the reactant complex of the gas-phase ligand exchange SiH3N(CH3)2 + Al(CH3)3 → SiH2(CH3)(N(CH3)2) + AlH(CH3)2 (spin-zero state) was studied in ωB97X-D3(BJ), where its Al-H distance (bond that the reaction forms) equals 3.24 Å and its Al-H Mayer bond order (bond that the reaction forms) equals 0.00.
the reactant complex (RC) for the insertion reaction AlH(CH3)2 + SiCl2 → Al(SiHCl2)(CH3)2 in the gas phase (spin-zero state) was studied in ωB97X-D3(BJ), where its Al-H distance (bond that the reaction breaks) equals 1.58 Å, its Al-H Mayer bond order (bond that the reaction breaks) equals 0.96, its Al-Si distance (bond that the reaction forms) equals 2.98 Å, its Al-Si Mayer bond order (bond that the reaction forms) equals 0.09, its Si-H distance (bond that the reaction forms) equals 3.95 Å and its Si-H Mayer bond order (bond that the reaction forms) equals 0.00.